Crystal & System & Functional & Remark & Result \\
\hline
Pca2_1 HfO$_{2}$ (111) slab in vacuum (5 cation layers) & polar direction c, 45 Å² surface cell with 1 H⁺ attached to the negative face and 1 Cl⁻ to the positive face & r2SCAN on r2SCAN+rVV10 geometries & not checked against measurements & E$_{surf}$ (mean of both faces, relative to the crystal and free HCl at 0 K) 1.01 J/m²; excess energy over the bulk monoclinic (P21/c) polymorph and free HCl molecules at 0 K 345.7 meV per cation; E$_{rel}$ of the parent crystal (reference: bulk monoclinic P21/c) 61.7 meV per cation; energy of reaction of the pristine film with HCl, per charge pair formed on its faces (negative if exothermic) -2.740 eV \\
free-standing (110) slab of tetragonal (P42/nmc) Hf$_{0.5}$Zr$_{0.5}$O$_{2}$ with 4 cation layers & hkl relative to a 3.6 Å × 3.6 Å × 5.2 Å cell, alternating Hf and Zr cation planes, each surface covered with 2 H$_{2}$O per 26 Å² cell & LDA on r2SCAN+rVV10 geometries & the same calculation in r2SCAN+rVV10 missed its lab check & E$_{surf}$ (mean of both faces, relative to the crystal and free H2O at 0 K) -0.65 J/m² \\
free-standing (010) slab of monoclinic (P21/c) ZrO$_{2}$ with 12 cation layers & before adsorption & r2SCAN on r2SCAN+rVV10 geometries & not checked against measurements & E$_{surf}$ (mean of both faces) 1.41 J/m²; ΔE vs. bulk monoclinic (P21/c) 196.5 meV per cation; absolute vacuum-level difference between the two surfaces 0.00 eV \\
a free-standing (001) film of 6 cation layers cut from brookite (Pbca) TiO2 & indexed on a 9.2 × 5.4 × 5.1 Å cell, with 7 H2O taken up on each face per 50 Å² cell & r2SCAN+rVV10 & this method missed its lab check & E$_{surf}$ (mean of both faces, relative to the crystal and free H2O at 0 K) -0.97 J/m²; ΔE per adsorbed H$_{2}$O with respect to the clean film (negative when adsorption is favored) -1.057 eV \\
unsupported (10$\bar{1}$0) nanosheet of 6 cation layers taken from the wurtzite polymorph of GaN (P6_3mc) & 2×1 surface unit cell, area 33 Å², NH$_{3}$ adsorbed on both sides, 2 on each & r2SCAN on r2SCAN+rVV10 geometries & not checked against measurements & E$_{surf}$ (mean of both faces, relative to the crystal and free NH3 at 0 K) -0.05 J/m²; energy relative to bulk wurtzite (P63mc) and isolated NH$_{3}$ at 0 K -9.4 meV per cation; ΔE per adsorbed NH$_{3}$ with respect to the clean film (negative when adsorption is favored) -1.991 eV \\